{"compound": "Mg4WTe3O16", "space_group": "C2", "system": "-2% biaxial strain in the (001) plane", "method": "HSE06", "atomic volume [Å3/atom]": 10.6}
{"compound": "SnZnGe2O6", "space_group": "R3", "system": "R3 order with 58% unlike pairs", "method": "r2SCAN", "atomic volume [Å3/atom]": 11.1}